First-principles data

* HfZrO$_4$ (P-1): G0W0 from r²SCAN minimum direct G0W0 band gap (r2SCAN starting point) 5.87 eV, energy difference between the lowest direct and fundamental quasiparticle gaps (G₀W₀, r²SCAN starting point) 0.06 eV
* TlSbSe2 (R3m), start: r²SCAN: G0W0 from r²SCAN minimum direct G0W0 band gap (r2SCAN starting point) 0.47 eV, energy difference between the lowest direct and fundamental quasiparticle gaps (G₀W₀, r²SCAN starting point) 0.00 eV; vs measured: TlSbSe2 (monoclinic, P21): band gap 0.82 eV (single crystal)
* NaLuGe (F-43m): G0W0 from r²SCAN minimum direct G0W0 band gap (r2SCAN starting point) 1.26 eV, energy difference between the lowest direct and fundamental quasiparticle gaps (G₀W₀, r²SCAN starting point) 0.00 eV
* SnGeTe2 (Cm), start: r²SCAN: G0W0 from r²SCAN minimum direct G0W0 band gap (r2SCAN starting point) 0.69 eV, energy difference between the lowest direct and fundamental quasiparticle gaps (G₀W₀, r²SCAN starting point) 0.02 eV
* TlSbS2 (Pm), start: r²SCAN: G0W0 from r²SCAN minimum direct G0W0 band gap (r2SCAN starting point) 1.26 eV, energy difference between the lowest direct and fundamental quasiparticle gaps (G₀W₀, r²SCAN starting point) 0.13 eV; vs measured: TlSbS2 (P-1): smallest direct gap 1.69 eV (300 K, reflectivity)
* Li2BaSiS4 (I-42m): G0W0 from r²SCAN minimum direct G0W0 band gap (r2SCAN starting point) 4.65 eV, energy difference between the lowest direct and fundamental quasiparticle gaps (G₀W₀, r²SCAN starting point) 0.00 eV
* RbHg(NO$_2$)$_3$ (R3): G0W0 from r²SCAN minimum direct G0W0 band gap (r2SCAN starting point) 4.28 eV, energy difference between the lowest direct and fundamental quasiparticle gaps (G₀W₀, r²SCAN starting point) 0.95 eV
* alpha-K$_2$Te$_2$, start: r²SCAN: G0W0 from r²SCAN minimum direct G0W0 band gap (r2SCAN starting point) 2.71 eV, energy difference between the lowest direct and fundamental quasiparticle gaps (G₀W₀, r²SCAN starting point) 0.71 eV
* orthorhombic CaZrO$_3$: G0W0 from r²SCAN minimum direct G0W0 band gap (r2SCAN starting point) 6.27 eV, energy difference between the lowest direct and fundamental quasiparticle gaps (G₀W₀, r²SCAN starting point) 0.00 eV
* K$_3$NbO$_4$ (Pmn2$_1$): G0W0 from r²SCAN minimum direct G0W0 band gap (r2SCAN starting point) 6.33 eV, energy difference between the lowest direct and fundamental quasiparticle gaps (G₀W₀, r²SCAN starting point) 0.03 eV
* CsSrF3 (Pm-3m): G0W0 from r²SCAN minimum direct G0W0 band gap (r2SCAN starting point) 10.53 eV, energy difference between the lowest direct and fundamental quasiparticle gaps (G₀W₀, r²SCAN starting point) 0.03 eV
* chalcopyrite MgSnP$_2$, start: r²SCAN: G0W0 from r²SCAN minimum direct G0W0 band gap (r2SCAN starting point) 2.31 eV, energy difference between the lowest direct and fundamental quasiparticle gaps (G₀W₀, r²SCAN starting point) 0.00 eV
* KSb(PO$_4$)$_2$ (R-3), start: r²SCAN: G0W0 from r²SCAN minimum direct G0W0 band gap (r2SCAN starting point) 6.95 eV, energy difference between the lowest direct and fundamental quasiparticle gaps (G₀W₀, r²SCAN starting point) 0.17 eV
* benitoite (BaTiSi$_3$O$_9$): G0W0 from r²SCAN minimum direct G0W0 band gap (r2SCAN starting point) 6.19 eV, energy difference between the lowest direct and fundamental quasiparticle gaps (G₀W₀, r²SCAN starting point) 0.03 eV
* In$_2$TeSe$_2$ (Cc), start: r²SCAN: G0W0 from r²SCAN minimum direct G0W0 band gap (r2SCAN starting point) 1.85 eV, energy difference between the lowest direct and fundamental quasiparticle gaps (G₀W₀, r²SCAN starting point) 0.00 eV
* Sr2AgPI2 (P63/mmc), start: r²SCAN: G0W0 from r²SCAN minimum direct G0W0 band gap (r2SCAN starting point) 1.80 eV, energy difference between the lowest direct and fundamental quasiparticle gaps (G₀W₀, r²SCAN starting point) 0.00 eV